{"formula": "iron(II) hydrazinium sulfate", "sg": "P-1", "xc": "r2SCAN+U+rVV10", "298 K rms displacement ⟨u_c²⟩^(1/2) of sulfur atoms [Å]": 0.098}
{"formula": "As1 Mg2 P3 Si2", "sg": "C2", "xc": "r2SCAN", "rms displacement of Mg along the a axis at 298 K [Å]": 0.117, "b-axis RMS displacement of Mg at 298 K [Å]": 0.101, "298 K rms displacement ⟨u_c²⟩^(1/2) of magnesium atoms [Å]": 0.101, "rms displacement of Si along the a axis at 298 K [Å]": 0.082, "b-axis RMS displacement of Si at 298 K [Å]": 0.083, "298 K rms displacement ⟨u_c²⟩^(1/2) of silicon atoms [Å]": 0.083}